Simulation summary

crystal & symmetry & functional & mean hole mass [mₑ] \\
\hline
NbSe2Cl2 & C2/m & r²SCAN+D4, averaged at 300 K & 1.92 \\
Ba2HgWO6 & R-3 & r²SCAN, averaged at 300 K & 0.82 \\
HgScGaI6 & P312 & r²SCAN+rVV10, averaged at 300 K & 0.92 \\
Si$_3$AsP$_2$Cl$_3$ & P31m & r²SCAN, averaged at 300 K & 0.80 \\